Calculated properties

At the B1WC level, InGa₃Al₄Sb₇As [P1] (remark: doubtful: it includes the strain energy of another functional's geometry) shows an enthalpy of mixing ΔH_mix from the C2 end members InGa₃Al₄As₈ and InGa₃Al₄Sb₈ of 9.191 meV per atom.